Simulation summary

- Ru2CoPt4Cu in P4/mmm, tetragonal: rVV10 min. optical phonon freq. at Γ (imag. as negative) 75.89 cm⁻¹